formula; symmetry; theory; remark; mixing enthalpy with respect to P4/mmm CoNi3 and P4/mmm CoRu3 [meV atom⁻¹]
orthorhombic Co2Ni3Ru3; Immm; r2SCAN; doubtful: two programs disagree under PBEsol; 42.84